Calculated properties

Crystal, Symmetry, Functional, Ionization potential [eV]
MgAuAs (010) surface, Pnma, r2SCAN+rVV10, 4.70